Simulation summary

Formula  Case  Functional  Remark  Intensity-weighted band center in the harmonic approximation [cm^-1]
(101)-oriented alpha-cristobalite SiO2 with 4.9 Q3 Si-OH surface sites per nm²  band of the rock of CH3 bonded to Si (the highest in wavenumber of 3 such; 3 modes per cell) at the reacting site before the step O-SiMe3* + [AlMe2(OiPr)]2 → O-Al2Me3(OiPr)2* + SiMe4 (earlier: SiMe3(NMe2) binds at O-H and loses NMe2 as HNMe2), 1.6 nm² surface cell  GGA-PBEsol  such values missed their lab check in r2SCAN+rVV10  830